Simulation summary

Task: estimate the HSE06-D3(BJ)//r2SCAN+rVV10 result for the reaction butanal → C4H7O* + H* (by C-H scission) on amorphous MoO3 with 4.1 OH/nm² (model of the native oxide on Mo) (supercell area of 1.46 nm²) (remark: r2SCAN+rVV10 missed its lab check on barriers; from a constrained structure, not a true saddle; its electronic state is in doubt; one patch of a glass that a learned potential made).
Answer: activation barrier (from the adsorbed state) 2.16 eV and transition-state energy (relative to the separated reactants) 1.23 eV

Q: What does r2SCAN give for an O atom (bonded to 3 In and 1 Zn; 3.12 Å from the defect) at an O vacancy holding two H (charge +2; as one H on metal and a hydroxyl; the missing O was bonded to 4 In and 1 Zn; nearest metals Zn at 2.0 Å, In at 2.3 Å, In at 2.6 Å, In at 2.7 Å and In at 2.8 Å) in amorphous In-Zn oxide (In:Zn = 5:1) (remark: not checked against measurements; a learned potential made the glass; without the cell's charged background, about 0.2 eV higher per unit of positive charge; with the core hole its sign may differ)?
A: The initial-state O 1s binding-energy shift (relative to its element's mean in the defect-free film) is 0.32 eV and the initial-state O 1s binding-energy shift (relative to the same atom without the defect) is 0.07 eV.

Q: What does HSE06 at r2SCAN's lattice give for Al on Ga's site in InGaZnO4 in P2/m (Ga and Zn ordered in rows, charge 0, Cs symmetry, local vibrational mode: the only one, mainly a stretch of O-Al) (remark: its lab check passed, but had no case like this; may lie within the host's longitudinal optical band)?
A: The harmonic wavenumber is 716 cm-1.

Task: estimate the PBEsol result for the band of the rock of GeH3 bonded to Ge (2 modes per cell) at the reacting site before the step GeH3* → GeH* + H2(g) (at two bonded surface atoms (Ge-GeH3 and Ge-H)) on Ge(110) surface with all other sites capped by H (simulation cell of 1.4 nm²).
Answer: harmonic wavenumber (intensity-weighted mean) 433 cm-1